At the PET-OMat-S (machine-learned potential) level, the (110) surface of VMnRuCo (F-43m) (4.1 Å film) shows a specific surface energy of 2.17 J/m2.
At the DFT-r2SCAN level, a (10-11) slab of rhombohedral LaY4Al2 (R-3m) (d_slab = 9.0 Å) shows a specific surface energy of 1.16 J/m2.
At the vdW-DF2 level, a (100) slab of tetragonal V7Ru (I4/mmm) (d_slab = 10.5 Å) (remark: doubtful: it includes the strain energy of another functional's geometry) shows a specific surface energy of 2.19 J/m2.
At the r²SCAN+D3(BJ) level, a (001) slab of triclinic ZnTiO3 (P-1) (d_slab = 10.0 Å) shows a specific surface energy of 0.78 J/m2.
At the DFT-PBEsol level, a (100) slab of orthorhombic HfTi2O (Cmmm) (d_slab = 4.6 Å) shows a specific surface energy of 2.01 J/m2.
At the BLYP level, a (001) slab of tetragonal Ag3Te2 (P-421m) (d_slab = 15.4 Å) (remark: doubtful: it includes the strain energy of another functional's geometry) shows a specific surface energy of 0.11 J/m2.
According to DFT-PBEsol, the (010) surface of SrLaGa2 (P21/m) (6.5 Å film) has a specific surface energy of 0.88 J/m2.
At the DFT-HSE06 level, a (10-10) slab of hexagonal Zr3Ti3SiAs2 (P-62m) (d_slab = 6.0 Å) (remark: doubtful: it includes the strain energy of another functional's geometry) shows a specific surface energy of 2.02 J/m2.
At the DFT-PBEsol level, a (100) slab of monoclinic NaO2Cl (C2/c) (d_slab = 14.5 Å) shows a specific surface energy of 0.19 J/m2.
According to r²SCAN+SOC, a (010) slab of orthorhombic Pd2In (Pnma) (d_slab = 4.2 Å) (remark: doubtful: the cells may differ in a second way, such as a distortion that only some of them made, so their differences needn't come from the stated change) has a specific surface energy of 1.33 J/m2.
At the DFT-PBEsol level, a (010) slab of orthorhombic Zr2TiIr2In3 (Amm2) (d_slab = 6.4 Å) shows a specific surface energy of 2.04 J/m2.
According to DFT-PBEsol, a (110) slab of tetragonal VPd2Au2 (I4/mmm) (d_slab = 5.9 Å) has a specific surface energy of 1.76 J/m2.
At the DFT-PBEsol level, the (11-20) surface of SrCaZn2Si2 (P-3m1) (8.4 Å film) (remark: doubtful: this method may have relaxed the cell to another structure than the given one) shows a specific surface energy of 1.11 J/m2.
At the DFT-PBEsol level, the (111) surface of Sc6Si2C (Fm-3m) (5.0 Å film) shows a specific surface energy of 1.35 J/m2.
According to DFT-PBEsol, a (11-20) slab of trigonal WTiSiC3 (P3m1) (d_slab = 9.5 Å) has a specific surface energy of 2.06 J/m2.
According to BEEF-vdW, a (001) slab of tetragonal MoCo8 (I4/mmm) (d_slab = 5.2 Å) (remark: doubtful: it includes the strain energy of another functional's geometry) has a specific surface energy of 2.64 J/m2.
According to DFT-PBEsol, a (10-10) slab of hexagonal Zr6VGa2 (P-62m) (d_slab = 13.0 Å) has a specific surface energy of 1.81 J/m2.
According to r²SCAN+SOC, a (111) slab of cubic SrTl3 (Pm-3m) (d_slab = 11.3 Å) has a specific surface energy of 0.43 J/m2.
According to PET-OMat-S (machine-learned potential), the (110) surface of Ti8Zn (I4/mmm) (12.2 Å film) has a specific surface energy of 1.68 J/m2.
At the optPBE-vdW level, the (110) surface of Cs2KIrF6 (Fm-3m) (12.8 Å film) (remark: doubtful: it includes the strain energy of another functional's geometry) shows a specific surface energy of 0.51 J/m2.
According to DFT-HSE06, a (001) slab of monoclinic Ba2Mg2Ga (C2/c) (d_slab = 11.2 Å) (remark: doubtful: it includes the strain energy of another functional's geometry) has a specific surface energy of 0.52 J/m2.
At the HISS level, a (010) slab of monoclinic Ni2AlP (P21/c) (d_slab = 8.2 Å) (remark: doubtful: it includes the strain energy of another functional's geometry) shows a specific surface energy of 1.65 J/m2.
According to DFT-HSE06, a (11-20) slab of hexagonal Ni3C (P6322) (d_slab = 9.0 Å) (remark: doubtful: it includes the strain energy of another functional's geometry) has a specific surface energy of 2.31 J/m2.
According to r²SCAN+D3(BJ)-ATM, a (100) slab of tetragonal YPd2Zn4 (P42/mnm) (d_slab = 7.3 Å) has a specific surface energy of 1.73 J/m2.
According to DFT-PBEsol, a (110) slab of chalcopyrite CdSnSb2 (d_slab = 13.8 Å) has a specific surface energy of 0.46 J/m2.
According to DFT-PBEsol, a (11-20) slab of trigonal GaBNP (P3m1) (d_slab = 6.4 Å) has a specific surface energy of 1.13 J/m2.
According to PET-OMAD-S (machine-learned potential), a (110) slab of tetragonal CaMg2Y3 (P4/mmm) (d_slab = 5.3 Å) has a specific surface energy of 0.78 J/m2.
At the MACE-MPA-0+D3(BJ) (machine-learned potential) level, the (001) surface of orthorhombic CaTiO3 (Pnma) (8.0 Å film) shows a specific surface energy of 1.38 J/m2.
At the DFT-PBEsol level, the (100) surface of YNiCuSi2 (I-4m2) (11.8 Å film) shows a specific surface energy of 1.96 J/m2.
At the DFT-HSE06 level, the (110) surface of Rh4NiIn5 (P4/mmm) (4.4 Å film) (remark: doubtful: it includes the strain energy of another functional's geometry) shows a specific surface energy of 1.33 J/m2.
At the DFT-HSE06 level, a (100) slab of monoclinic Lu2O3 (C2/m) (d_slab = 4.5 Å) shows a specific surface energy of 1.34 J/m2.
According to DFT-r2SCAN, a (101) slab of tetragonal Fe2PtPdNi2 (P4/mmm) (d_slab = 10.2 Å) has a specific surface energy of 2.02 J/m2.